DFT results

* MoSiC₂ (R3m), neutral molybdenum vacancy defect (site 1 of 2), 32-site supercell: PBEsol density of states within about 0.4 eV of the Fermi level 0.382 states/eV per atom
* ordered Si₃.₅Ge₁.₅C₂ (P1), carbon-site boron (site 1 of 4), substituted fraction x = 1/8: LDA density of states within about 0.4 eV of the Fermi level 0.123 states/eV per atom
* IrNiGe₂Si₂ (R3̄m), neutral iridium vacancy defect, 24-site supercell: LDA density of states within about 0.4 eV of the Fermi level 0.348 states/eV per atom
* V₈AlGe₂ (C2/m): PBEsol density of states within about 0.4 eV of the Fermi level 0.850 states/eV per atom, shear modulus (Hill average) 82.99 GPa, Young's modulus (Hill average) 216.8 GPa, Poisson's ratio (Hill average) 0.306, longitudinal speed of sound in a polycrystal 6.722 km/s, transverse speed of sound in a polycrystal 3.554 km/s
* Au₄AgCu₂Sn₅ (P3m1), neutral silver on the tin site (site 5 of 5), 36-site supercell: HSE06 density of states within about 0.4 eV of the Fermi level 0.312 states/eV per atom
* Ni₈AgCu₄Sn₃ (Pmmm), nickel-site cobalt (next to 2 Ag, 4 Cu, 4 Ni and 2 Sn), substituted fraction x = 1/16: r2SCAN density of states within about 0.4 eV of the Fermi level 0.507 states/eV per atom
* La₆IrP₂Se₃ (P1̄): r2SCAN density of states within about 0.4 eV of the Fermi level 0.535 states/eV per atom
* NbSi (P213), neutral H interstitial, 32-atom cell: r2SCAN density of states within about 0.4 eV of the Fermi level 0.406 states/eV per atom
* 2H-silver, substitutional niobium impurity, 6.25% Nb doping: OFR2 density of states within about 0.4 eV of the Fermi level 0.414 states/eV per atom
* Rh₃Pt₄Pd (C2/m), rhodium-site silver (next to 8 Pt and 4 Rh), substituted fraction x = 1/12: AM05 density of states within about 0.4 eV of the Fermi level 1.568 states/eV per atom
* Sc₄TiAl₃ (P4/mmm), neutral titanium vacancy defect, 32-site supercell: LDA density of states within about 0.4 eV of the Fermi level 0.854 states/eV per atom, spin polarisation near the Fermi level 1.87 %, net spin moment of the cell 8.006 μB, largest spin moment on one atom 1.545 μB
* RhIn₆ (P4/mmm): PBEsol density of states within about 0.4 eV of the Fermi level 0.468 states/eV per atom
* Ca₃Ni₈In (R3m), neutral nickel vacancy defect (site 1 of 4), 36-site supercell: PBEsol density of states within about 0.4 eV of the Fermi level 0.902 states/eV per atom
* Y8P3S4 (C2/m): vdW-DF-cx density of states within about 0.4 eV of the Fermi level 0.367 states/eV per atom
* Nb8As3P5 (Pmm2): PBEsol density of states within about 0.4 eV of the Fermi level 0.279 states/eV per atom
* NiBiTe (Pmn21), Cu substituting for Ni, 1 in 8: r2SCAN+rVV10 density of states within about 0.4 eV of the Fermi level 0.476 states/eV per atom